Computed values

Q: What does hybrid DFT (HSE06) give for Mg on Hf's site next to Mg on Hf's site in HfO2 in Pca21 (charge -1, spin 1/2, about C1 symmetry, nucleus: Hf with 7 O at 2.04 to 2.50 Å, 3.25 Å from the atom with the most spin) (remark: this charge is never the stable one; the electron may be partly the host's own)?
A: The net spin on the atom (in its Voronoi cell) is 0.005 electrons, the net p spin on the atom (in its PAW sphere) is 0.001 electrons and the net d spin on the atom (in its PAW sphere) is 0.002 electrons.